First-principles data

HfK$_{2}$TeO$_{6}$ (space group Fm$\bar{3}$m, no. 225) by r²SCAN+D3(BJ) (remark: doubtful) => hole effective mass (harmonic mean over directions) 1.437 mₑ
rubidium zinc chloride (space group I4/mmm, no. 139) by DFT-PBEsol => hole effective mass (harmonic mean over directions) 0.857 mₑ, shear modulus (VRH average) 9.64 GPa, VRH Young's modulus 25.28 GPa, elastic tensor component C$_{11}$ 39.23 GPa, elastic tensor component C$_{12}$ 9.70 GPa
NaK$_{2}$H$_{2}$F (space group Cmcm, no. 63) by DFT-PBEsol => hole effective mass (harmonic mean over directions) 2.767 mₑ, shear modulus (VRH average) 15.02 GPa, VRH Young's modulus 36.87 GPa, frequency of the highest optical mode at Γ in the computed cell 821.4 cm-1, formation energy referenced to the I4/mmm phases of K$_{3}$H$_{2}$F and Na$_{3}$H$_{2}$F 25.04 meV/atom, ν$_{VRH}$ 0.227
AuLi$_{5}$O$_{2}$Te (space group P4/mmm, no. 123) by DFT-r2SCAN (remark: doubtful) => hole effective mass (harmonic mean over directions) 0.467 mₑ
potassium lithium tin bromide KLiSn$_{2}$Br$_{6}$ (space group R3, no. 146) by DFT (LDA) => hole effective mass (harmonic mean over directions) 0.709 mₑ
Ba6In4AsP7 (space group P1) by DFT-r2SCAN => hole effective mass (harmonic mean over directions) 0.424 mₑ, frequency of the highest optical mode at Γ in the computed cell 314.1 cm-1, formation energy referenced to the C2/c phases of Ba$_{3}$In$_{2}$P$_{4}$ and Ba$_{3}$In$_{2}$As$_{4}$ -3.103 meV/atom
GaYO$_{2}$S (space group P4mm, no. 99) by DFT-PBEsol => hole effective mass (harmonic mean over directions) 0.693 mₑ, shear modulus (VRH average) 56.19 GPa, VRH Young's modulus 144.7 GPa, elastic tensor component C$_{11}$ 203.9 GPa, elastic tensor component C$_{12}$ 108.4 GPa
rhombohedral Al3GaInSb5 (space group No. 160) by DFT-r2SCAN => hole effective mass (harmonic mean over directions) 0.146 mₑ
indium gallium aluminum phosphide InGa$_{3}$Al$_{2}$P$_{6}$ (space group Pmm2, no. 25) by DFT-PBEsol => hole effective mass (harmonic mean over directions) 0.376 mₑ, shear modulus (VRH average) 46.27 GPa, VRH Young's modulus 116.8 GPa, ν$_{VRH}$ 0.262, empirically predicted hardness H$_{V}$ 6.987 GPa
InGa6As7 (space group R3m) by DFT-r2SCAN => hole effective mass (harmonic mean over directions) 0.149 mₑ
zinc scandium indium oxide Zn$_{2}$Sc$_{3}$InO$_{8}$ (space group R$\bar{3}$m, no. 166) by DFT-PBEsol (remark: doubtful) => hole effective mass (harmonic mean over directions) 1.625 mₑ
Ra2ZnF6 (space group P-3m1) by r²SCAN+D3(BJ)-ATM (remark: doubtful) => hole effective mass (harmonic mean over directions) 3.829 mₑ
lithium beryllium tin telluride Li$_{2}$BeSnTe$_{4}$ (space group I$\bar{4}$, no. 82) by DFT-r2SCAN => hole effective mass (harmonic mean over directions) 0.427 mₑ
rubidium sodium iridium oxide Rb$_{2}$NaIrO$_{6}$ (space group Fm$\bar{3}$m, no. 225) by DFT (LDA) (remark: doubtful: the gap is so narrow that the bands may be inverted) => hole effective mass (harmonic mean over directions) 2.613 mₑ
Cs4TlF5 (space group I4) by LMBJ (remark: doubtful) => hole effective mass (harmonic mean over directions) 2.977 mₑ
potassium gold hydride K$_{2}$AuH$_{5}$ (space group I4mm, no. 107) by DFT-PBEsol => hole effective mass (harmonic mean over directions) 2.022 mₑ, shear modulus (VRH average) 8.16 GPa, VRH Young's modulus 20.74 GPa, elastic tensor component C$_{11}$ 24.52 GPa, elastic tensor component C$_{12}$ 10.19 GPa
Ca$_{6}$GeO$_{8}$ (space group Fm$\bar{3}$m, no. 225) by DFT-PBEsol (remark: doubtful) => hole effective mass (harmonic mean over directions) 1.390 mₑ
Al$_{4}$In$_{3}$P$_{6}$As (space group R3m, no. 160) by DFT-r2SCAN => hole effective mass (harmonic mean over directions) 0.341 mₑ
LuTaSe4 (space group P2/c) by rev-vdW-DF2 => hole effective mass (harmonic mean over directions) 0.285 mₑ
sodium lanthanum yttrium selenide Na$_{2}$LaYSe$_{4}$ (space group P2/m, no. 10) by r²SCAN+D3(BJ) => hole effective mass (harmonic mean over directions) 0.684 mₑ
MgBeGe2As4 (space group I-4) by DFT-r2SCAN => hole effective mass (harmonic mean over directions) 0.212 mₑ
Cu$_{2}$Lu$_{2}$Sr$_{2}$Se$_{3}$S$_{3}$ (space group Cm, no. 8) by WC => hole effective mass (harmonic mean over directions) 0.506 mₑ
Cd$_{3}$MgTe$_{3}$Se (space group Pm, no. 6) by optB88-vdW => hole effective mass (harmonic mean over directions) 0.245 mₑ
YAgSe2 (space group P-3m1) by EV93 => hole effective mass (harmonic mean over directions) 0.362 mₑ
Ga$_{2}$CaAs$_{2}$O$_{7}$ (space group R32, no. 155) by TASK (remark: doubtful) => hole effective mass (harmonic mean over directions) 3.541 mₑ
rubidium barium phosphide RbBaP (space group P6$_{3}$/mmc, no. 194) by DFT-PBEsol => hole effective mass (harmonic mean over directions) 0.217 mₑ, shear modulus (VRH average) 19.68 GPa, VRH Young's modulus 48.57 GPa, elastic tensor component C$_{11}$ 57.98 GPa, elastic tensor component C$_{12}$ 27.15 GPa
SrBaH$_{3}$I (space group C2/m, no. 12) by optB88-vdW => hole effective mass (harmonic mean over directions) 0.379 mₑ
Mg$_{5}$Se$_{2}$STe$_{2}$ (space group Cm, no. 8) by revTPSS => hole effective mass (harmonic mean over directions) 0.620 mₑ
zinc indium gallium telluride ZnInGaTe$_{4}$ (space group I$\bar{4}$, no. 82) by DFT-r2SCAN => hole effective mass (harmonic mean over directions) 0.259 mₑ
ZrCu$_{2}$RbKTe$_{4}$ (space group P2, no. 3) by SG4 => hole effective mass (harmonic mean over directions) 0.590 mₑ
Ga$_{5}$In$_{2}$P$_{3}$As$_{4}$ (space group R3m, no. 160) by DFT-r2SCAN => hole effective mass (harmonic mean over directions) 0.211 mₑ
Rb$_{2}$PoI$_{6}$ (space group I4/m, no. 87) by DFT-r2SCAN (remark: doubtful) => hole effective mass (harmonic mean over directions) 1.002 mₑ